Simulation summary

Crystal & Space group & Case & Method & Remark & Surface energy [J/m²] \\
\hline
CaCuAl intermetallic & Pnma & (100) face, 7.0 Å film & PET-OMat-S (machine-learned potential) & - & 0.93 \\
titanium molybdenum antimonide Ti$_{2}$MoSb & P4/mmm & (110) face, 4.8 Å film & optB88-vdW & doubtful: it includes the strain energy of another functional's geometry & 1.15 \\
cesium rhenium chloride CsReCl$_{6}$ & R$\bar{3}$ & (11$\bar{2}$0) face, 9.3 Å film & PBEsol & - & 0.04 \\
Pt$_{4}$GaSn intermetallic & P4/mmm & (101) face, 3.4 Å film & PBEsol & - & 1.40 \\
NiAgCu$_{2}$In$_{2}$ intermetallic & P3m1 & (11$\bar{2}$0) face, 8.8 Å film & HISS & doubtful: it includes the strain energy of another functional's geometry & 1.06 \\
CoPd4Ni3 & P3m1 & (11-20) surface, 5.3 Å film & EAM (force field) & - & 1.78 \\
Au$_{5}$In$_{2}$ intermetallic & C2/c & (001) face, 3.8 Å film & HISS & doubtful: it includes the strain energy of another functional's geometry & 0.80 \\
La3Pd2Sn4 & C2/m & (010) surface, 9.4 Å film & PBEsol & - & 1.07 \\
V$_{5}$Cr$_{4}$Zn intermetallic & P4/mmm & (110) face, 4.1 Å film & HSE06 & doubtful: it includes the strain energy of another functional's geometry & 2.87 \\
niobium tungsten boride NbWB & Cmcm & (100) face, 9.7 Å film & PBEsol & - & 4.21 \\
NbW$_{2}$Mo$_{8}$ intermetallic & C2/m & (100) face, 5.6 Å film & PBEsol & - & 3.89 \\
NbCoAl intermetallic & Pnma & (010) face, 3.9 Å film & r2SCAN & - & 2.22 \\
yttrium ruthenium oxide YRuO$_{4}$ & P2$_{1}$/c & (001) face, 7.2 Å film & HISS+SOC & doubtful: it includes the strain energy of another functional's geometry & 1.21 \\
Sc$_{6}$Ag$_{5}$Sn intermetallic & Immm & (001) face, 14.4 Å film & r2SCAN & - & 1.27 \\
FeCo$_{5}$Ni$_{12}$ intermetallic & Cmmm & (100) face, 10.4 Å film & PET-OMat-S (machine-learned potential) & - & 2.52 \\
Hg$_{2}$CdSSe$_{2}$ & Cmc2$_{1}$ & (100) face, 19.2 Å film & PBEsol & - & 0.18 \\